Simulation summary

r2SCAN meta-GGA predicts that the potassium indium chloride KInCl3 [R3] ((0001) biaxial strain, ε = +1%) has an εs of 10.
When unstrained LiTaO3 (R3c) is measured, the static permittivity is 46 (298 K). DFT (PBEsol) predicts that LiNbO3-type lithium metatantalate ((10-10) biaxial strain, ε = -1.6%) has an εs of 39.
r2SCAN meta-GGA predicts that the yttrium silver oxide YAgO2 [P63/mmc] (under 12 GPa pressure) has an εs of 9.
DFT (PBEsol) predicts that CsGaNH [P3m1] has an εs of 12.
DFT (PBEsol) predicts that the magnesium tantalum oxide Mg2Ta2O7 [C2/m] has an εs of 14.
DFT (PBEsol) gives the scandium indium aluminum nitride ScIn2AlN4 [Cmmm] (remark: doubtful) an εs of 81.
r2SCAN meta-GGA gives KTaF6 [P42/mcm] an εs of 7.
r2SCAN meta-GGA predicts that chalcopyrite CuBSe2 has an εs of 10.
DFT (PBEsol) predicts that Ca2AsP7 [P1] (remark: doubtful) has an εs of 14.
DFT (PBEsol) gives the lanthanum yttrium molybdenum nitride LaYMo2N6 [Pm] (uniaxial strain ∥ [001]: +2.4%, transverse dimensions constant) (remark: doubtful) an εs of 27.
DFT (PBEsol) gives B3As2Sb [Imm2] ((010) biaxial strain, ε = -1.2%) (remark: doubtful) an εs of 11.
When MgTe (β, wurtzite, P63mc) at ambient pressure is measured, the static permittivity is 6.1. DFT (PBEsol) predicts that magnesium telluride [Fm-3m] (under 0.5 GPa pressure) has an εs of 22.
DFT (PBEsol) gives aluminium monoxycarbide [R-3m] (remark: doubtful) an εs of 15.
DFT (PBEsol) gives RbIrTe2 [P-3m1] (remark: doubtful) an εs of 14.
DFT (PBEsol) predicts that the yttrium indium gallium nitride YIn2GaN4 [P3m1] (remark: doubtful) has an εs of 13.
DFT (PBEsol) gives KNa2POS3 [Cm] an εs of 8.
r2SCAN meta-GGA predicts that SrCaO4 [C2/m] has an εs of 11.
r2SCAN meta-GGA predicts that LaAsO4 [I41/amd] has an εs of 10.
r2SCAN meta-GGA gives Rb4Pd2As3P [Pm] (remark: doubtful) an εs of 11.
DFT (PBEsol) predicts that MgAl2SeSTe2 [P1] has an εs of 9.
PBEsol+D4 predicts that LiHF [C2/m] has an εs of 5.
DFT (PBEsol) gives the magnesium zinc tungsten nitride MgZn2WN4 [I-42m] an εs of 12.
Experiment gives unstrained CdS (wurtzite, zincblende) a static permittivity of 8.9 (300 K). DFT (PBEsol) predicts that cubic cadmium(II) sulfide [F-43m] (uniaxial strain ∥ [111]: +2.4%, transverse dimensions constant) (remark: doubtful) has an εs of 10.
DFT (PBEsol) gives BaSrMgMoO6 [F-43m] (at 20 GPa) an εs of 20.
As measured, unstrained NaCl (Fm-3m) has a static permittivity of 5.62 (static). DFT (PBEsol) predicts that rock-salt NaCl [Fm-3m] ((110) biaxial strain, ε = +0.8%) has an εs of 6.
DFT (PBEsol) gives rubidium hexafluorotantalate(V) [Fm-3m] (ε_[001] = +2%, uniaxial) an εs of 4.
r2SCAN meta-GGA gives RbLiGeF6 [P312] (+3.6% shear strain between [0001] and [1-100]) an εs of 5.
r2SCAN meta-GGA gives hexagonal InGaO3 an εs of 12.
DFT (PBEsol) gives Mg2CdZnSe3S [Cm] an εs of 9.
r2SCAN meta-GGA predicts that half-Heusler ZrRhBi ((001) biaxial strain, ε = +1%) has an εs of 25.
DFT (PBEsol) gives the scandium copper sulfide ScCuS2 [P3m1] an εs of 20.
r2SCAN+D3(BJ)-ATM gives the lithium vanadium fluoride LiVF6 [Fm-3m] an εs of 7.